DFT results

Crystal, Space group, Functional, Shear modulus (Hill average) [GPa], Young's modulus (Hill average) [GPa], Elastic constant C11 [GPa], Elastic constant C12 [GPa], Elastic constant C13 [GPa], Elastic constant C33 [GPa]
Mg3TiB8, P6/mmm, PET-OMAD-S (machine-learned potential), 150.4, 350.5, 468.4, 72.26, 48.61, 321.8